{"formula": "tetragonal Ir9FeV2", "sg": "#123", "case": "Ir-193 Moessbauer spectrometry", "xc": "r2SCAN", "mean isomer shift against Ir metal [mm/s]": 0.61}
{"formula": "hexagonal IrBa", "sg": "#194", "case": "Ir-193 Moessbauer spectrometry", "xc": "r2SCAN+rVV10", "mean isomer shift against Ir metal [mm/s]": 2.31}
{"formula": "tetragonal Ga3Ir4Y2Ge", "sg": "#115", "case": "Ir-193 Moessbauer spectrometry", "xc": "r2SCAN", "mean isomer shift against Ir metal [mm/s]": 0.45}
{"formula": "tetragonal Ga2Ir3Ti", "sg": "#123", "case": "Ir-193 Moessbauer spectrometry", "xc": "r2SCAN", "mean isomer shift against Ir metal [mm/s]": -0.19}